Simulation summary

Crystal, Symmetry, System, Theory, Remark, Result
RhSi, Pnma, "dissolved Ge, rich limits set by the pure elements or spontaneous vacancies, ignoring other compounds", PBEsol on r2SCAN geometries, the same calculation in r2SCAN missed its lab check, "activation energy for Si-vacancy-mediated diffusion at equilibrium under Rh-rich conditions, referenced to the most stable site 2.47 eV; equilibrium activation energy Q for diffusion via Si vacancies in the Si-rich limit, measured from its lowest-energy site 4.24 eV"
NbSi2 (niobium disilicide), "P6222, no. 180", "Ca impurity, rich limits set by the pure elements or spontaneous vacancies, ignoring other compounds", PBEsol on r2SCAN geometries, the same calculation in r2SCAN missed its lab check, "activation energy for Si-vacancy-mediated diffusion at equilibrium under Nb-rich conditions, referenced to the most stable site 2.25 eV; equilibrium activation energy Q for diffusion via Si vacancies in the Si-rich limit, measured from its lowest-energy site 5.71 eV"
NiSi (nickel monosilicide), "Pnma, no. 62", "K impurity, rich limits set by the pure elements or spontaneous vacancies, ignoring other compounds", optB86b-vdW on r2SCAN geometries, the same calculation in r2SCAN missed its lab check; this route is in doubt, "activation energy for Si-vacancy-mediated diffusion at equilibrium under Ni-rich conditions, referenced to the most stable site 1.01 eV; equilibrium activation energy Q for diffusion via Si vacancies in the Si-rich limit, measured from its lowest-energy site 2.00 eV"